Task: estimate the r²SCAN result for NbPd4Zn5 in P4/mmm.
Answer: mean atoms-in-molecules (AIM) charge on Nb 0.58 e, mean atoms-in-molecules (AIM) charge on Pd -0.48 e and mean atoms-in-molecules (AIM) charge on Zn 0.26 e

Task: estimate the r²SCAN result for SrCu5P2 in Immm.
Answer: mean atoms-in-molecules (AIM) charge on Sr 1.37 e, mean atoms-in-molecules (AIM) charge on Cu 0.08 e and mean atoms-in-molecules (AIM) charge on P -0.87 e

Task: estimate the r2SCAN+U+rVV10 result for Mo₆PCl₁₇ in Imm2.
Answer: mean atoms-in-molecules (AIM) charge on Mo 1.68 e, mean atoms-in-molecules (AIM) charge on P -1.09 e and mean atoms-in-molecules (AIM) charge on Cl -0.53 e

Q: What does r²SCAN give for the Ca-Ag-In compound Ca₂Ag₄In₅ in Immm?
A: The mean atoms-in-molecules (AIM) charge on Ca is 1.39 e, the mean atoms-in-molecules (AIM) charge on Ag is -0.56 e and the mean atoms-in-molecules (AIM) charge on In is -0.11 e.

Q: What does r²SCAN give for yttrium sulfide (Y₄S₃) in C2/m?
A: The mean atoms-in-molecules (AIM) charge on Y is 1.35 e and the mean atoms-in-molecules (AIM) charge on S is -1.80 e.

Task: estimate the r²SCAN result for the La-Sc compound LaSc₂ in R3̄m.
Answer: mean atoms-in-molecules (AIM) charge on La -0.34 e

Q: What does r²SCAN give for Zr3Ga4 in Cmcm?
A: The mean atoms-in-molecules (AIM) charge on Zr is 1.32 e and the mean atoms-in-molecules (AIM) charge on Ga is -0.99 e.

Task: estimate the r²SCAN result for Pd₄As₃Se₅ in R3.
Answer: mean atoms-in-molecules (AIM) charge on Pd 0.09 e, mean atoms-in-molecules (AIM) charge on As 0.27 e and mean atoms-in-molecules (AIM) charge on Se -0.24 e

Task: estimate the r2SCAN+rVV10 result for LiCaBiCl6 in P-31c.
Answer: mean atoms-in-molecules (AIM) charge on Li 0.93 e, mean atoms-in-molecules (AIM) charge on Ca 1.59 e, mean atoms-in-molecules (AIM) charge on Bi 1.75 e and mean atoms-in-molecules (AIM) charge on Cl -0.71 e

Task: estimate the r²SCAN result for scandium niobium antimonide (ScNbSb) in Pnma.
Answer: mean atoms-in-molecules (AIM) charge on Sc 1.45 e, mean atoms-in-molecules (AIM) charge on Nb 0.21 e and mean atoms-in-molecules (AIM) charge on Sb -1.65 e

Task: estimate the r²SCAN result for the Sc-Au-Ga compound ScAuGa₂ in P4/mmm.
Answer: mean atoms-in-molecules (AIM) charge on Sc 1.52 e, mean atoms-in-molecules (AIM) charge on Au -1.18 e and mean atoms-in-molecules (AIM) charge on Ga -0.17 e

Task: estimate the r²SCAN result for calcium hafnium oxide (Ca₂HfO₄) in Pbam.
Answer: mean atoms-in-molecules (AIM) charge on Ca 1.56 e, mean atoms-in-molecules (AIM) charge on Hf 2.67 e and mean atoms-in-molecules (AIM) charge on O -1.45 e

Q: What does r²SCAN give for Ru2PdGa4 in I4/mmm?
A: The mean atoms-in-molecules (AIM) charge on Ru is -0.67 e, the mean atoms-in-molecules (AIM) charge on Pd is -0.63 e and the mean atoms-in-molecules (AIM) charge on Ga is 0.49 e.

Q: What does r²SCAN give for molybdenum iron nitride (Mo₃Fe₂N) in P4₁32?
A: The mean atoms-in-molecules (AIM) charge on Mo is 0.61 e, the mean atoms-in-molecules (AIM) charge on Fe is -0.13 e and the mean atoms-in-molecules (AIM) charge on N is -1.55 e.

Q: What does r2SCAN+rVV10 give for LiC₅H₃O₂N₄·2H₂O in P1?
A: The mean atoms-in-molecules (AIM) charge on Li is 0.90 e, the mean atoms-in-molecules (AIM) charge on C is 1.18 e, the mean atoms-in-molecules (AIM) charge on O is -1.30 e, the mean atoms-in-molecules (AIM) charge on N is -1.33 e and the mean atoms-in-molecules (AIM) charge on H is 0.53 e.

Task: estimate the r²SCAN result for the La-Fe compound La₄Fe in Fdd2.
Answer: mean atoms-in-molecules (AIM) charge on La 0.40 e and mean atoms-in-molecules (AIM) charge on Fe -1.58 e